Calculated properties

crystal  symmetry  case  functional  result
SnGe4  R3m  +1.6% uniaxial strain along [0001], other dimensions held  DFT (PBEsol)  DOS near E$_F$ (about ±0.2 eV) 0.065 states/eV per atom; energy difference ΔE with respect to the unstrained lattice 2.422 meV/atom; tension-positive uniaxial stress 1.842 GPa
MgAuZn$_2$Se$_4$  I-42m  -  r2SCAN+SOC  DOS near E$_F$ (about ±0.2 eV) 0.612 states/eV per atom
V$_2$TaC$_2$  C2/c  -  OFR2  DOS near E$_F$ (about ±0.2 eV) 0.542 states/eV per atom
Sc$_3$PdN  I4/mcm  in the unit cell of Sc$_3$PdO  DFT (r2SCAN)  DOS near E$_F$ (about ±0.2 eV) 0.965 states/eV per atom
Nb$_4$AuZnC$_2$  P-6m2  in the unit cell of Nb$_4$AuAlC$_2$  optB88-vdW  DOS near E$_F$ (about ±0.2 eV) 0.520 states/eV per atom
TaRu$_2$Al  Fm-3m  in the unit cell of TaCo$_2$Al  SCAN  DOS near E$_F$ (about ±0.2 eV) 0.030 states/eV per atom
Ir2CuAl4  R-3m  +2.25% shear strain between [1-100] and [11-20]  DFT (PBEsol)  DOS near E$_F$ (about ±0.2 eV) 0.258 states/eV per atom; energy difference ΔE with respect to the unstrained lattice 1.771 meV/atom; shearing stress (τ) 1.747 GPa
ZrHfNbN$_3$  P3m1  -0.75% biaxial strain parallel to (0001)  r2SCAN+SOC  DOS near E$_F$ (about ±0.2 eV) 0.333 states/eV per atom; energy difference ΔE with respect to the unstrained lattice 1.900 meV/atom; half-trace of the in-plane stress tensor (compression negative) -3.484 GPa
MnFeInGa  Pmmm  -1% biaxial strain in the (010) plane  DFT (r2SCAN)  DOS near E$_F$ (about ±0.2 eV) 0.366 states/eV per atom; Fermi-surface average of v$_F$ 6.485 10⁵ m/s; spin polarization around the Fermi energy -9.21 %; largest local magnetic moment (spin contribution) 3.662 μ_B; energy difference ΔE with respect to the unstrained lattice 2.130 meV/atom; half-trace of the in-plane stress tensor (compression negative) -2.191 GPa
GaBAsSb  Pmm2  pressure: 6 GPa  DFT (r2SCAN)  DOS near E$_F$ (about ±0.2 eV) 0.030 states/eV per atom
WIr$_4$Al$_3$  P4/mmm  in the unit cell of WCu$_4$Al$_3$  DFT-LDA  DOS near E$_F$ (about ±0.2 eV) 0.291 states/eV per atom
Ba$_2$Au$_2$Sn  Immm  -1.5% biaxial strain parallel to (100)  mBEEF  DOS near E$_F$ (about ±0.2 eV) 0.292 states/eV per atom